Calculated properties

| crystal | symmetry | case | functional | remark | result |
|---|---|---|---|---|---|
| amorphous In-Ga mixed oxide with a molar In-to-Ga ratio of 1:1 | - | Ga atom (bonded to 4 O; 3.67 Å from the defect) at an O vacancy (charge 0; the missing O was bonded to 2 In and 1 Ga; nearest metals Ga at 1.7 Å, In at 1.9 Å, In at 2.0 Å, Ga at 3.7 Å and In at 3.7 Å) | r2SCAN | not checked against measurements; a learned potential made the glass; the structure isn't a minimum in HSE06; with the core hole its sign may differ | initial-state Ga 1s binding-energy shift (relative to its element's mean in the defect-free film) -0.22 eV; initial-state Ga 1s binding-energy shift (relative to the same atom without the defect) 0.02 eV |
| wurtzite AlN with La on 16.7% of the cation sites | - | (0001) film at -2% biaxial strain, one quasi-random Al40La8N48 cell | r2SCAN+rVV10 | not checked against measurements | static permittivity perpendicular to c (at fixed strain) 10.96; static permittivity along c (at fixed strain) 12.98 |
| Ti(CH3)2Cp2 adsorbed on Si-terminated C54-TiSi2(111) precovered with 17.6 Ti per nm² | - | 1.82 nm² cell | optB88-vdW//rev-vdW-DF2 | the same calculation in rev-vdW-DF2 missed its lab check on clean surfaces; the program warned about an electronic state; it may split as it lands | adsorption energy (negative if bound) -2.80 eV |
| InN | No. 186 | Y solute atom at an In lattice site near the I1 SF on (0001), charge state 0 | r2SCAN | - | Bader charge of Y (on the site nearest the fault plane) 2.02 e; distance from Y to its nearest atom (on the site nearest the fault plane) 2.235 Å; Bader charge of Y (far from the fault) 2.02 e; distance from Y to its nearest atom (far from the fault) 2.235 Å; relaxation volume (far from the fault) 4.9 Å³ |
| removal of one oxygen atom from an isolated VO2F molecule to leave VOF | - | - | r2SCAN-D4//ωB97X-D3(BJ) | not checked against measurements | bond dissociation energy at 0 K 6.13 eV |
| phosphosilicate glass with one P to eight Si (modelled as Si32P4O74) | - | one N2 molecule, at one cell's lowest site, centred 3.13 Å from the nearest atom of the undisturbed glass, closest contact N to O 3.08 Å | rev-vdW-DF2 on r2SCAN+rVV10 geometries | not checked against measurements; the glass is a bond-switching model | solution energy (from the free gas, negative if bound) -0.24 eV |
| missing O atom near the interface of amorphous HfO2 with amorphous Al2O3 | - | 5.0 Å into the amorphous Al2O3 from interface 1, total charge +2, reaction: H in the O vacancy + H on a nearby anion → the vacancy + H2 | HISS | one path at one site in one model; not checked against measurements | forward barrier 1.25 eV; reverse barrier 0.35 eV; reaction energy (final less initial state) 0.90 eV |
| vacancy–impurity complex Sn_B–V_N in 2D h-BN (free-standing monolayer) | - | - | HSE06 | depends on the cell's size; not checked against measurements | formation energy when neutral (from α-Sn, α-B and N2 gas) 8.75 eV |
| gas-phase reaction Si(CH3)3(N(CH3)2) + cyclo[OSiH2OSiH2OSiH2OSiH2] → Si(CH3)3(OSiH2OSiH2OSiH2OSiH2N(CH3)2) | - | second reactant: a molecular model of a siloxane ring of four Si; surface modeled: silica | transition-state theory with Eckart tunneling on ωB97M-V//ωB97X-D3(BJ) | not checked against measurements | log10 of the reaction probability per collision (100 °C, high-pressure limit) -21.9; log10 of the reaction probability per collision (200 °C, high-pressure limit) -19.1; log10 of the reaction probability per collision (300 °C, high-pressure limit) -17.2; log10 of the reaction probability per collision (400 °C, high-pressure limit) -15.8 |
| substitutional nitrogen (N_O) with additional hydrogen near the a-HfO2/a-InGaZn4O7 heterointerface | - | 0.5 Å deep in a-InGaZn4O7, measured from interface 1 | HSE06 | one site in one model; the glass itself may hold the carrier; the passivant doesn't stay bonded at the defect; its depth differs with its charge; this method missed its lab check | transition level above valence band of amorphous InGaZn4O7 (+3/+2) 1.62 eV; transition level above valence band of amorphous InGaZn4O7 (+3/0) 1.66 eV; transition level above valence band of amorphous InGaZn4O7 (+2/0) 1.68 eV |
| C54 TiGe2 | - | (101)-oriented top face, current lying in the (101) plane and normal to [10-1], single-crystalline, specularity p = 0, setting with a < b < c | r2SCAN + a Boltzmann size-effect model | not checked against measurements; its bulk resistivity comes from a calculation that missed its lab check | thin-film resistivity at 295 K (5 nm thick) 28.3 μΩ cm; thin-film resistivity at 295 K (10 nm thick) 21.6 μΩ cm; thin-film resistivity at 295 K (20 nm thick) 18.0 μΩ cm |
| β-Si3N4 | P63/m | O on N's site next to a vacancy of N, charge -1, spin 1/2, on the N site with 3 Si at a mean 1.73 Å and the N site with 3 Si at a mean 1.74 Å, about Cs symmetry, nucleus: N with 3 Si at 1.72 to 1.90 Å, 1.9 Å from the atom with the most spin, mean of 2 alike | r2SCAN on HSE06 geometries | in a test radical the isotropic part was over 25% off the all-electron value | isotropic ¹⁴N hyperfine coupling a 6.63 MHz; axial ¹⁴N hyperfine coupling b (A∥ = a + 2b) 1.91 MHz |
| adsorbed CH3CO2H on the bare (110) facet of RuAl | - | non-dissociative adsorption, θ = 1.00 nm⁻² | r2SCAN+rVV10 | - | deformation energy of the surface 0.20 eV; deformation energy of the adsorbate 2.05 eV; interaction energy of the deformed adsorbate and surface -3.32 eV; nonlocal dispersion term of the adsorption energy -0.37 eV |
| bare TiN(100) | - | reaction Ru(tmm)(CO)3 → Ru(tmm)(CO)2* + CO* (Ru(tmm)(CO)3 = tricarbonyl(trimethylenemethane)ruthenium) at a full inhibitor layer of butanethiol (bound by BuSH → C4H9S* + ½ H2; 5.6 per nm²), less one molecule per cell,, 1.78 nm² cell, gas at 10 Pa | transition-state theory on r2SCAN+rVV10 | not checked against measurements; a structure isn't fully relaxed; an upper limit; from a constrained structure, not a true saddle; the inhibitors move aside, over an unknown barrier; the reference layer relaxed to a lower form; the true top may be higher; with estimated vibrations | Arrhenius activation energy of the reaction from the adsorbed state (250 °C) 2.56 eV; log10 of the prefactor of the reaction from the adsorbed state in s⁻¹ (250 °C) 11.3; log10 of the rate constant of the reaction from the adsorbed state in s⁻¹ (250 °C) -13.4; log10 of the reaction probability per collision (250 °C) -27.7 |
| gas-phase dissociative ionization e⁻ + GaEtCl → GaEt⁺ + Cl + 2 e⁻ | - | - | CCSD(T)//ωB97X-D3(BJ) | not checked against measurements | thermochemical threshold energy at 0 K 10.42 eV |
| decomposition of surface-bound MoO(OH) to surface-bound MoO and OH on silicon-terminated Mo5Si3(110) | - | - | RPBE//rev-vdW-DF2 | this method puts whole depositions too far uphill | reaction energy (each species adsorbed separately) 0.05 eV |
| amorphous InGaZnO4 of low density (4.75 g/cm³) | - | Ga atom (bonded to 4 O; 3.69 Å from the defect) at an O vacancy (charge +2; the missing O was bonded to 1 Ga and 2 Zn; nearest metals Ga at 2.5 Å, Zn at 2.8 Å, Zn at 2.9 Å, In at 3.0 Å and Ga at 3.7 Å) | r2SCAN | such values missed their lab check; a learned potential made the glass | quadrupole coupling C_Q of ⁷¹Ga -19.3 MHz; field-gradient asymmetry η 0.86 |
| V3CP | Cmcm | r2SCAN structure, axes a < c < b | HSE06 | - | mean Fermi velocity 4.13 ×10⁵ m/s |
| Al4Ca | No. 139 | - | RPBE | not checked against measurements | Fermi surface area summed over both spins 16.5 Å⁻²; mean Fermi velocity 8.24 ×10⁵ m/s; density of states at the Fermi level 0.310 states/(eV atom) |
| (La, Ta) co-doped anatase TiO2 (1 La_Ti + 1 Ta_Ti in 8 f.u.) | - | most stable configuration found, cell and ions fully relaxed, P1 symmetry, ideal anatase axes (a ≤ b), single-domain response at fixed strain, T = 0 K | LDA | the same calculation in r2SCAN+rVV10 missed its lab check; the cell is polar, so this may be a frozen ferroelectric's response | mean static permittivity 47.2; static permittivity along a 40.7; static permittivity along b 75.9; static permittivity along c 24.9 |
| gas-phase reaction SnCl2(thf) → SnCl2 + THF | - | thf: tetrahydrofuran | r2SCAN-D4//PBE0-D3(BJ) | not checked against measurements | bond dissociation enthalpy at 298 K 83.5 kJ/mol |
| Si2Cl6(ads) on dehydrated amorphous SiO2, 1.4 free OH per 100 Å², strained Si exposed | - | coverage 0.69 per nm², reacted: split into Si2Cl5 (on O) and Cl (on Si), 1 Si-Cl bond opened | HSE06-D3//r2SCAN+rVV10 | the same calculation in r2SCAN+rVV10 missed its lab check; one small patch, and a learned potential made the glass; the surface is metastable, as it has a lower form; other products may be lower | reactive adsorption energy from the gas (negative if exothermic) -3.51 eV |
| Si | - | S(Si)-Cl(i) complex, charge 0, spin 1/2, about Cs symmetry, nucleus: S with 2 Si at 2.18 Å, part of the defect, 3.28 Å from the atom with the most spin | r2SCAN on HSE06 geometries | the isotropic part lacks core polarization | isotropic ³³S hyperfine coupling a 23.3 MHz; axial ³³S hyperfine coupling b (A∥ = a + 2b) 0.94 MHz |
| one argon atom on free-standing single-layer hexagonal BN containing a single nitrogen vacancy | - | the relaxed defect's two sides differ, and one is called the upper | RPBE-D3(0) on r2SCAN+rVV10 geometries | r2SCAN+rVV10 missed its lab check on the few such cases measured | adsorption energy (in its physisorption well on the upper side, negative if bound) -0.085 eV |